Simulation summary

Task: estimate the r2SCAN result for lanthanum incorporated on the hafnium sublattice paired with titanium incorporated on the hafnium sublattice in ordered Hf0.5Zr0.5O2 (Pc) (ordered alloy, ground-state structure in each charge state) (remark: the pair may not be bound; the supercell may bias an open shell's anisotropy; not checked against measurements).
Answer: P_min (q = -2, E_F at VBM), lowest principal value of the elastic dipole tensor P_ij (P > 0 for expansion) 13.3 eV, intermediate principal double-force moment of the defect (elastic dipole, positive = expansive), charge -2, Fermi level at the top of the valence band 19.9 eV and largest eigenvalue of the defect force-dipole tensor at charge -2, with the Fermi level at the valence band edge (positive when the defect expands the lattice) 26.6 eV

Q: What does r²SCAN-D4//ωB97X-D3(BJ) give for the reactant complex of the gas-phase abstraction Rh(acac)(cod) + CH3 → Rh(cyclo[CH2CH2CHCHCH2CHCHCH])(acac) + CH4 (doublet; acac: acetylacetonate, cod: 1,5-cyclooctadiene) (remark: not checked against measurements)?
A: The ΔH(298 K) relative to separated reactants is -44.4 kJ mol⁻¹.

Q: What does r²SCAN+rVV10 give for a free-standing (100) slab of nonpolar orthorhombic (Pbcn) ZrO2 with 6 cation layers (5.0 × 5.6 × 5.2 Å cell setting, bare surfaces, lateral lattice parameters relaxed, areas from the unrelaxed slab) (remark: not checked against measurements; the Pbcn crystal isn't quite a minimum; the film left that phase as it relaxed, and what it became depends on the search)?
A: The mean nearest-neighbor cation–anion distance in cation layer 1 from the surface (two-face average) is 2.086 Å, the mean nearest-neighbor cation–anion distance in cation layer 2 from the surface (two-face average) is 2.138 Å and the mean nearest-neighbor cation–anion distance in cation layer 3 from the surface (two-face average) is 2.143 Å.

Task: estimate the ωB97M-V//r²SCAN+rVV10 result for the reaction AlCH3(g) → AlCH3* (adsorption of a growth species) on H-covered (0001) surface of AlN (0.75 ML H coverage, 1.00 nm² surface cell) (remark: not checked against measurements).
Answer: adsorbate binding energy E_b (negative if bound) -2.99 eV

Task: estimate the r²SCAN+rVV10 result for an O atom (bonded to C; O-C 1.14 Å; one of 3 alike) of intact adsorbed dicobalt hexacarbonyl tert-butylacetylene on clean NiSi(010) surface (indexed in Pnma with b as the shortest axis) (adsorbed at a surface density of 0.44 × 10¹⁴ per cm²) (remark: the thin slab distorts; the surface is metastable, as it has a lower form; partly dissociated, with a bond stretched by over 18%; a bond of the surface opens).
Answer: vertical position with respect to the top non-H surface atom prior to adsorption 5.0 Å

Task: estimate the r2SCAN result for an In atom (bonded to 5 O; 2.77 Å from the defect) at interstitial H (charge +1; as a hydroxyl; nearest metals Ga at 2.6 Å, In at 2.7 Å, In at 2.8 Å, In at 2.8 Å and Ga at 3.1 Å) in amorphous indium-gallium oxide (2:1 In:Ga) (remark: such values missed their lab check, which had only other elements; a learned potential made the glass).
Answer: ¹¹⁵In quadrupolar coupling constant C_Q 108 MHz and electric-field-gradient (EFG) asymmetry η 0.79

Q: What does PBEsol ΔSCF on r²SCAN+rVV10 geometries give for a Si atom (in a molecule with no bond to the surface; bonded to 2 C and 2 Cl) of intact adsorbed SiMe2Cl2 on amorphous SiO2 with 4.1 OH per nm² (coverage 0.69 per nm²) (remark: not checked against measurements; one small patch, and a learned potential made the glass; the surface is metastable, as it has a lower form)?
A: The core-level Si 2p3/2 binding-energy shift (relative to Si bonded to 2 C and 2 Cl in gaseous SiMe2Cl2) is -0.40 eV.

Task: estimate the HSE06 result for a silicon-on-nitrogen antisite defect paired with a hydrogen interstitial in β-Si3N4 (N sublattice position coordinated by 3 Si atoms, mean separation 1.73 Å, total spin magnetization 0 μB (charge state +2), 1 μB (charge state +1), metastable state of the +1 defect) (remark: one charge is never the lowest (negative U); the pair isn't bound at some charges; such barriers missed their lab check, and real ones can be far lower).
Answer: height of the crossing point above the initial-state minimum in the configuration coordinate diagram, electron capture at q = +2 2.22 eV, Marcus barrier for electron capture in charge state +2 0.49 eV, classical hole-capture energy barrier from the crossing of the configuration-coordinate curves, initial charge +1 0.56 eV and nonradiative hole capture barrier in the Marcus approximation, charge state +1 before capture 0.61 eV

Task: estimate the r²SCAN+rVV10 result for initially bare 4H-SiC(11-20), after adsorbing 0.9 HBr per nm² (1.07 nm² cell) (remark: this method missed its lab check on level shifts).
Answer: valence band edge of the top half of the slab, referenced to the vacuum level -5.71 eV and E_CBM − E_vac for the slab's top half -4.69 eV

Task: estimate the PBEsol ΔSCF on r²SCAN+rVV10 geometries result for an O atom (in Cl2MoO; bonded to Mo) of the adsorbed product of the step MoO2Cl2 → MoOCl2* + O* on uncovered (111) face of copper (adsorbed at a surface density of 1.14 × 10¹⁴ per cm²) (remark: not checked against measurements; not fully relaxed in its magnetic state; the product may have lower forms).
Answer: O 1s BE shift (after adding the work function of the surface without adsorbates, reference: O attached to Mo in MoO2Cl2 vapor) -2.96 eV

Task: estimate the rev-vdW-DF2 result for the reaction Pt(CH3)3(Cp)* → Pt(CH2)(CH3)2(Cp)* + H* on Si-terminated PtSi(011) (axes b < a < c) precovered with 5.7 I per nm² (1.58 nm² cell) (remark: this method missed its lab check on clean surfaces' barriers).
Answer: energy of the activated complex relative to the reactant in the gas phase 1.92 eV

Q: What does r2SCAN give for Cu interstitial near the Si4O5N2–Si(001) interface (0.0 Å into the Si from interface 2, bonded to 1 H + 1 N + 1 O + 2 Si at charge +1) (remark: one site in one model; shallow levels aren't counted)?
A: The Fermi-level-independent charge state within the band gap of Si is 1 e.